calcite-type AlBO3 (R-3c), at 600 K; r2SCAN meta-GGA; lattice heat conductivity: 19 W/m·K; monoisotopic lattice thermal conductivity: 19 W/m·K; lattice contribution to the thermal conductivity with 100 nm grains: 16 W/m·K; thermal diffusivity due to phonons: 4.5 mm²/s; ρc_v: 4.29 MJ/(m³ K); heat-capacity-weighted anharmonic phonon linewidth as a percentage of frequency: 1.4
AsFeP (#14), temperature: 600 K; r2SCAN meta-GGA; lattice thermal conductivity along the a axis: 12 W/m·K; b-axis lattice thermal conductivity: 16 W/m·K; c-axis lattice thermal conductivity: 16 W/m·K
Sc$_{2}$S$_{3}$ (scandium sesquisulfide) (#15), temperature: 300 K; r2SCAN meta-GGA; lattice thermal conductivity along the a axis: 4.9 W/m·K; b-axis lattice thermal conductivity: 4.9 W/m·K; c-axis lattice thermal conductivity: 6.0 W/m·K
BaBe$_{2}$N$_{2}$ (#140), temperature: 600 K; r2SCAN meta-GGA; lattice thermal conductivity along the a axis: 9.1 W/m·K; b-axis lattice thermal conductivity: 9.1 W/m·K; c-axis lattice thermal conductivity: 2.6 W/m·K
Cs$_{4}$O$_{4}$Ru (#12), temperature: 300 K; r2SCAN+rVV10; lattice heat conductivity: 0.92 W/m·K; monoisotopic lattice thermal conductivity: 0.92 W/m·K; lattice contribution to the thermal conductivity with 100 nm grains: 0.80 W/m·K; thermal diffusivity due to phonons: 0.59 mm²/s; ρc_v: 1.55 MJ/(m³ K); heat-capacity-weighted anharmonic phonon linewidth as a percentage of frequency: 5.9
PbSe$_{2}$O$_{5}$ (lead diselenite) (#14), temperature: 300 K; r2SCAN meta-GGA; lattice heat conductivity: 0.70 W/m·K; monoisotopic lattice thermal conductivity: 0.71 W/m·K; lattice contribution to the thermal conductivity with 100 nm grains: 0.64 W/m·K; thermal diffusivity due to phonons: 0.34 mm²/s; ρc_v: 2.05 MJ/(m³ K); heat-capacity-weighted anharmonic phonon linewidth as a percentage of frequency: 6.4
BaCrS$_{2}$ (#129), temperature: 300 K; r2SCAN meta-GGA; lattice heat conductivity: 3.2 W/m·K; monoisotopic lattice thermal conductivity: 3.3 W/m·K; lattice contribution to the thermal conductivity with 100 nm grains: 2.5 W/m·K; thermal diffusivity due to phonons: 2.0 mm²/s; ρc_v: 1.59 MJ/(m³ K); heat-capacity-weighted anharmonic phonon linewidth as a percentage of frequency: 2.2
CaCrMg$_{2}$N$_{4}$ (#31), temperature: 300 K; r2SCAN meta-GGA; lattice thermal conductivity along the a axis: 13 W/m·K; b-axis lattice thermal conductivity: 7.9 W/m·K; c-axis lattice thermal conductivity: 10 W/m·K